Calculated properties

atomic F adsorbed on α-cristobalite SiO2(101) with 4.9 single silanols per nm², coverage 0.61 per nm², reacted: HF (with H from the surface, unbound) by HSE06-D3//r²SCAN+rVV10 (remark: the same calculation in r2SCAN+rVV10 missed its lab check; other products may be lower) -> reactive adsorption energy relative to the gas-phase molecule (negative = exothermic) -1.03 eV
SiCl<sub>2</sub> on Si(100)-(2×1) where every dimer carries one OH on one atom and one H on the other, the OH always on the same side of the row, coverage 0.85 per nm², reacted: SiOHCl2 (with OH from the surface, on Si) by ωB97M-V//r²SCAN+rVV10 (remark: not checked against measurements; other products may be lower) -> reactive adsorption energy relative to the gas-phase molecule (negative = exothermic) -2.41 eV